* hafnium titanium carbide HfTiC<sub>2</sub> (#166), elements: metals: r2SCAN meta-GGA minimum swap energy ΔE<sub>swap</sub> over pairs of unlike atoms 0.11 eV
* β-GaS (P63/mmc): r²SCAN+rVV10 density ρ 3.92 g/cm^3, decomposition energy (negative if stable) -92 meV/atom, cohesive energy (E<sub>coh</sub>) 3.81 eV/atom; vs experiment: density 3.86 g/cm³ (hexagonal (lamellar))
* CsSmMnSe3 (Cmcm), (010) surface: r²SCAN+rVV10 (remark: 4f levels left out) ionization potential 3.09 eV
* stannite Cu<sub>2</sub>CdSnS<sub>4</sub>: r²SCAN+rVV10 theoretical energy gap 0.28 eV; vs experiment: band gap 1.41 eV
* zirconium nitride Zr<sub>5</sub>N<sub>2</sub> (#15), (3 3 1) surface plane: r2SCAN meta-GGA work function 3.10 eV
* La1 Mg1 O6 Ru1 Sr1 (#7): r2SCAN meta-GGA magnetic moment 0.00 μB/atom
* Ca-Mg-Zn compound CaMg<sub>4</sub>Zn (#51): DFT (PBEsol) shear modulus of elasticity 16 GPa, Young's modulus 42 GPa
* CuPdO2 (Pmna): r2SCAN meta-GGA atomic volume 11.6 Å3/atom